DFT results

| crystal | space group | theory | remark | result |
|---|---|---|---|---|
| ZrSiC2 | P3m1 | PET-OMat-S+D3(BJ) (machine-learned potential) | - | volume 13.2 Å³/atom |
| B2AsSb | P3m1 | PET-MAD-S 1.6 (machine-learned potential) | without LO-TO splitting | highest zone-center phonon 692 cm-1 |